Calculated properties

Q: What does r²SCAN+rVV10 give for chalcopyrite BeCN$_{2}$ in I$\bar{4}$2d?
A: The calculated band gap is 4.31 eV.

In experiments on GeTe (amorphous), the optical gap is 0.52 eV (298 K, photon energy where absorption coefficient is 100 cm-1).
Task: estimate the r²SCAN+D4 result for germanium telluride (GeTe) in Cmc2$_{1}$.
Answer: calculated band gap 0.60 eV

Task: estimate the HSE06+D3 result for trifluorosulfonium tetrafluoroborate ((SF$_{3}$)(BF$_{4}$)) in P2$_{1}$3.
Answer: calculated band gap 7.80 eV

Q: What does hybrid DFT (HSE06) give for Hf$_{2}$CoCuSn$_{2}$ in P$\bar{4}$2c?
A: The calculated band gap is 0.44 eV.

Q: What does DD-RSH-CAM with spin-orbit coupling give for AgMgBe2AlTe5 in P1?
A: The calculated band gap is 2.84 eV.

Task: estimate the DFT (r2SCAN) result for Ag$_{6}$Cd$_{3}$Sb$_{4}$Se$_{9}$S$_{3}$ in R3.
Answer: calculated band gap 0.99 eV

Task: estimate the r²SCAN+rVV10 result for Ac$_{2}$PbSe in P4/mmm.
Answer: calculated band gap 0.00 eV

Q: What does hybrid DFT (HSE06) give for SrSn2O5 in Cmcm?
A: The calculated band gap is 4.16 eV.

Q: What does hybrid DFT (HSE06) give for barium diselenide (BaSe$_{2}$) in C2/c?
A: The calculated band gap is 1.64 eV.

Task: estimate the r²SCAN+rVV10 result for Th$_{3}$O$_{2}$S$_{3}$ in I4/mmm.
Answer: calculated band gap 0.00 eV

Q: What does rev-vdW-DF2 give for In$_{2}$Sb$_{2}$Te$_{3}$ in R$\bar{3}$m?
A: The calculated band gap is 0.00 eV.

Q: What does hybrid DFT (HSE06) give for Ca$_{3}$Ta$_{2}$Nb$_{2}$O$_{8}$F$_{2}$ in P2$_{1}$/m?
A: The calculated band gap is 2.05 eV.

In the lab, In0.5Ga0.5Sb (alloy, F-43m) shows a band gap of 0.43 eV.
Task: estimate the hybrid DFT (HSE06) result for CuPt-ordered In$_{0.5}$Ga$_{0.5}$Sb (remark: without spin-orbit coupling).
Answer: calculated band gap 0.16 eV

Task: estimate the DFT (r2SCAN) result for Na3SrTa4O12 in Im-3.
Answer: calculated band gap 0.00 eV

Task: estimate the r²SCAN+rVV10 result for InBi$_{3}$ in P4/nmm.
Answer: calculated band gap 0.00 eV

As measured, AgInS2 (chalcopyrite, I-42d) has a band gap of 1.87 eV (300 K).
Q: What does hybrid DFT (HSE06) give for silver indium sulfide (AgInS$_{2}$) in Fd$\bar{3}$m?
A: The calculated band gap is 0.88 eV.